the hafnium tantalum niobium nitride Hf2TaNbN4 in Pmm2 was studied in PBEsol (remark: doubtful), where its E_f equals -1.6 eV/atom. Within PBEsol, TaSiC2 in P3m1 is found to have an E_f of 0.0 eV/atom. LiSrLaHf3O9 in P3m1 was studied in PW91 (remark: doubtful: it includes the strain energy of another functional's geometry), where its E_f equals -3.3 eV/atom. ordered CdS0.6Se0.4 in R3m was studied in PBEsol, where its E_f equals -0.6 eV/atom. Within AM05, ordered Sn0.5Ge2.5V2 in I-4 is found to have an E_f of 0.2 eV/atom. the tantalum molybdenum nitride TaMo5N6 in C2/m was studied in PBE (remark: doubtful: it includes the strain energy of another functional's geometry), where its E_f equals -0.7 eV/atom. Ga2SeTe2 in C2/m was studied in PET-OMAD-S (machine-learned potential) (remark: doubtful: it includes the strain energy of another functional's geometry), where its E_f equals -0.2 eV/atom. Al2PBi in R3m was studied in PBEsol, where its E_f equals -0.1 eV/atom. Within PBE, the hafnium tungsten titanium carbide HfWTi3C5 in R3m (remark: doubtful: it includes the strain energy of another functional's geometry) is found to have an E_f of -0.7 eV/atom. Within PBE, AgZr2 in Cmcm is found to have an E_f of 0.0 eV/atom. Within PBEsol, Mn2CoPdNi12 in I4/mmm is found to have an E_f of 0.0 eV/atom. MnCoPt6 in R-3m was studied in PBE (remark: doubtful: it includes the strain energy of another functional's geometry), where its E_f equals 0.0 eV/atom. Within LDA, W2S3Se in P21/m (remark: doubtful: it includes the strain energy of another functional's geometry) is found to have an E_f of -0.9 eV/atom. the magnesium silver nitride MgAgN in F-43m was studied in PBE, where its E_f equals 0.2 eV/atom. K5NaSe3 in P-62m was studied in r2SCAN, where its E_f equals -1.1 eV/atom. Within LDA, intermetallic Au2Ag3Cu3 in P4mm is found to have an E_f of 0.0 eV/atom.